formula & symmetry & theory & remark & ΔE$_f$ [eV per atom] \\
\hline
Hf$_3$O$_8$Ti & P-4m2, no. 115 & TPSS & doubtful: it includes the strain energy of another functional's geometry & -3.39 \\
AuIn$_3$P$_2$Te$_2$ & P-4m2, no. 115 & PBEsol & - & -0.18 \\
K$_3$NbSe$_2$Te$_2$ & Fmm2, no. 42 & r²SCAN & - & -1.15 \\
NbMoSi2C4 & P3m1 & mBEEF & - & 0.21 \\
lead thiosilicate (Pb$_2$SiS$_4$) & Ama2, no. 40 & PBEsol & - & -0.62 \\
CoPTa & Pnma, no. 62 & PET-OMat-S (machine-learned potential) & - & -0.85 \\
Fe$_3$V & I4/mmm, no. 139 & PBEsol & doubtful & -0.04 \\
PtS$_6$Se$_2$Zr$_3$ & P3m1, no. 156 & HSE06 & doubtful: it includes the strain energy of another functional's geometry & -1.38 \\
IrRh$_5$TaW & Amm2, no. 38 & r2SCAN+rVV10 & - & -0.49 \\
CoMn$_4$Nb & F-43m, no. 216 & HSE06 & doubtful: the cell isn't fully relaxed & 0.32 \\
Ge$_3$Sn & I-42d, no. 122 & r²SCAN & - & 0.03 \\
Na2HgSnSSe3 & Cm & HSE06 & doubtful: it includes the strain energy of another functional's geometry & -0.70 \\
Al$_4$CaGe$_2$Pt & R-3m, no. 166 & PET-OMat-S (machine-learned potential) & - & -0.60 \\
IrNi5CuAu & Immm & SOGGA & doubtful: it includes the strain energy of another functional's geometry & 0.09 \\
Li2CdSiSe4 & I-42m & r²SCAN & - & -0.97 \\
AlAs$_2$In$_2$N & P-3m1, no. 164 & revTPSS & doubtful: it includes the strain energy of another functional's geometry & 0.07 \\